First-principles data

* InBi [P4/nmm], (100) surface, 7.3 Å film: GGA-PBEsol mean distance to the nearest neighbour 3.184 Å, distance between the film's outermost nuclei 4.813 Å, shortest distance between two atoms 3.123 Å
* (001)-oriented Zr2AlN3 surface [I4/mmm, tetragonal], 20.0 Å thick film: GGA-PBEsol mean distance to the nearest neighbour 2.080 Å, distance between the film's outermost nuclei 17.49 Å, shortest distance between two atoms 1.957 Å
* (010)-oriented beta-TaNO surface, 10.1 Å thick film: GGA-PBE mean distance to the nearest neighbour 1.995 Å, distance between the film's outermost nuclei 9.080 Å, shortest distance between two atoms 1.900 Å
* (11-20)-oriented AlBN2 surface [P3m1, trigonal], 7.1 Å thick film: GGA-PBEsol mean distance to the nearest neighbour 1.592 Å, distance between the film's outermost nuclei 5.993 Å, shortest distance between two atoms 1.437 Å